Computed values

| Crystal | Space group | Case | Functional | Remark | Result |
|---|---|---|---|---|---|
| vapor-phase ligand metathesis of WCl5 with AlH3 giving WHCl4 and AlH2Cl | - | - | ωB97X-D3(BJ) | - | length of the reacting W–Cl bond in the first reactant 2.30 angstrom; W–Cl Mayer bond order in the first reactant (reacting bond) 1.10; net charge on the W atom in reactant 1 by Hirshfeld partitioning 0.51 e; Al–H interatomic distance for the bond undergoing reaction in the second reactant 1.59 angstrom; Al–H Mayer bond order in the second reactant (reacting bond) 0.95; net atomic charge of Al in the second reactant from Hirshfeld analysis 0.49 e |
| Ru | P63/mmc, no. 194 | Al_Ru at the (0001) I1 stacking fault | PBEsol on r²SCAN geometries | not checked against measurements; the reference site may not be converged | E_seg at the site nearest the fault plane, negative for binding -0.255 eV |
| RuAl | Pm-3m | N trapped at a vacancy of Al | RPBE on rescaled r²SCAN geometries | not checked against measurements; the lone vacancy reconstructs, with one Ru atom moved from its own site to a site of Al | log10 of the vacancy-to-host-atom ratio at which half of the nitrogen is trapped at 100 °C -8.5; log10 of the vacancy-to-host-atom ratio at which half of the nitrogen is trapped at 400 °C -4.8; log10 of the vacancy-to-host-atom ratio at which half of the nitrogen is trapped at 800 °C -3.1 |
| single Al adatom on the fcc Al (110) surface | - | larger supercell (160 sites), unreconstructed surface | r2SCAN meta-GGA | this method missed its lab check; this ideal face wouldn't be stable in equilibrium | migration energy barrier in the [-110] direction 0.45 eV; diffusion barrier Em perpendicular to [-110] 0.45 eV |
| Si(NH2)2F-NHSiH3 + H2O reaction in aqueous solution (Si–N cleavage, silicon nitride cluster model) | - | no further explicit waters, etchant at 1 mol/L, associative path | LC-ωPBE-D3(BJ)/SMD//B3LYP-D4 | this method missed its lab check; the change with temperature is unreliable; probably overstates the barrier, as another protonated group would leave first; ωB97M-V's Si-N barriers are far below those from measured etch rates | log10 of the Eyring rate constant per bond (s⁻¹) in pure water at 80 °C -4.0; log10 of the Eyring rate constant per bond (s⁻¹) in pure water at 160 °C -0.9 |
| amorphous In-Ga oxide (In:Ga = 1:5) | - | O atom (bonded to 2 Ga; to 3 Ga without the defect; 2.01 Å from the defect) at an O vacancy (charge +2; the missing O was bonded to 4 Ga; nearest metals Ga at 2.2 Å, Ga at 2.2 Å, Ga at 2.5 Å, Ga at 2.7 Å and Ga at 3.5 Å) | LAK on r²SCAN geometries | such values missed their lab check; a learned potential made the glass | nuclear quadrupole coupling constant C_Q of ¹⁷O 5.29 MHz |
| GaN (wurtzite), Li content 12.5% and Zr content 25% of cation sites | - | σ = 0, single SQS configuration, Ga30Zr12Li6N48 | r²SCAN+rVV10 | the same calculation in HSE06 missed its lab check | computed E_gap (counting any defect levels) 2.01 eV |
| Cu | Fm-3m, no. 225 | In_Cu–Pt_Cu defect pair, supercell with 108 lattice sites | r2SCAN meta-GGA | not checked against measurements; only an order of magnitude, with no vibrational entropy | equilibrium log₁₀[c_pair/(c1 c2)] in dilute solution at 100 °C (c1 and c2 for unpaired atoms, all concentrations per host atom) 1.9; equilibrium log₁₀[c_pair/(c1 c2)] in dilute solution at 400 °C (c1 and c2 for unpaired atoms, all concentrations per host atom) 1.8 |
| reaction of adsorbed AlH3Cl with adsorbed MoO2Cl to form adsorbed MoHO2Cl and AlH2Cl on Mo(110) | - | - | harmonic transition-state theory on rev-vdW-DF2 | this method missed its lab check on barriers; a bond is so stretched that an adsorbate may be little more than its pieces; the barrier may be far too high, as the path may not begin at the reactant's lowest pose; the path may not begin at the reactant's pose; only an estimate, as no saddle converged | 200 °C forward rate constant per site at unit coverages, log10(k/s⁻¹) 0.7; 300 °C forward rate constant per site at unit coverages, log10(k/s⁻¹) 2.8; 400 °C forward rate constant per site at unit coverages, log10(k/s⁻¹) 4.3 |
| gaseous Mo(CO)3(PMe3)⁻ | - | doublet, anion of: tricarbonyl(trimethylphosphine)molybdenum | ωB97X-D3(BJ) | - | minimum Mo–C distance between central atom and ligand 1.904 angstrom; max. central atom-ligand distance d(Mo-C) 2.002 angstrom; d(Mo–P) 2.415 angstrom; smallest ∠(C–Mo–C) 85 °; largest C–Mo–C bond angle 93 °; θ_min(C–Mo–P) 89 ° |
| InCa | Pm-3m, no. 221 | cell and coordinates from the r²SCAN meta-GGA | r²SCAN + Boltzmann transport with a constant mean free path | not checked against measurements; the lattice has imaginary phonons at 295 K in one or more functionals | relative resistivity change in a transverse magnetic field (orbital effect, averaged over three axes, B times mean free path of 100 T nm) 1.3 %; relative resistivity change in a transverse magnetic field (orbital effect, averaged over three axes, B times mean free path of 1000 T nm) 26 %; relative resistivity change from orbital motion in a longitudinal magnetic field, averaged over three axes at Bℓ = 100 T nm 0.11 %; relative resistivity change from orbital motion in a longitudinal magnetic field, averaged over three axes at Bℓ = 1000 T nm 1.8 % |
| gaseous CFBrI | - | name: bromofluoroiodomethyl radical | ωB97M-V//ωB97X-D3(BJ) | not checked against measurements | ionization energy without geometry relaxation 8.45 eV; VEA 1.03 eV; EA (adiabatic) 2.41 eV; negative-ion vertical detachment energy 3.39 eV |
| silicon (100)-(2×1) with a single chlorine on each dimer atom, after 5.1 Cl per nm² are replaced by fluorine | - | cell area 1.18 nm² | r²SCAN+rVV10 | from a provisional projection | initial-state average ICOHP of the back bonds to Si left unbroken, for surface Si that gains 1 added F neighbors -5.29 eV; final-state average ICOHP of the unbroken back bonds to Si of surface Si atoms having 1 added F neighbours -5.47 eV |
| F adatom on a bare Co(0001) slab | - | 1.19/nm² coverage | RPBE | the same calculation in r2SCAN+rVV10 missed its lab check | adsorption energy, defined as E(adsorbate/surface) − E(surface) − E(free adsorbate) -3.93 eV; adsorption energy relative to ½ F2 -2.95 eV |
| AlAs | - | interstitial nitrogen diffusion, path: the lowest for long-range travel, charge -1 | GGA-PBEsol | not checked against measurements | lowest eigenvalue of the saddle-point elastic dipole tensor relative to the orientation-averaged ground state (positive for lattice expansion) -6.4 eV; ΔP2 (ΔP1 ≤ ΔP2 ≤ ΔP3), principal values of the saddle-point elastic dipole minus the orientation-averaged ground-state dipole, positive = expansive -2.0 eV; largest eigenvalue of ΔPij = Pij(saddle) − ⟨Pij(ground state)⟩ averaged over orientations (positive for lattice expansion) 3.0 eV |
| gas-phase reaction MoOF4 + HCl → MoOClF3 + HF | - | - | transition-state theory with Eckart tunneling on PW6B95-D3(BJ)//ωB97X-D3(BJ) | the same calculation in ωB97M-V missed its lab check on rates; part of the path wasn't followed, so the barrier may be higher | decadic logarithm of the reaction rate constant in cm³ per molecule per second at 100 °C in the high-pressure limit -20.4; decadic logarithm of the reaction rate constant in cm³ per molecule per second at 200 °C in the high-pressure limit -18.8; decadic logarithm of the reaction rate constant in cm³ per molecule per second at 300 °C in the high-pressure limit -17.8; decadic logarithm of the reaction rate constant in cm³ per molecule per second at 400 °C in the high-pressure limit -17.0 |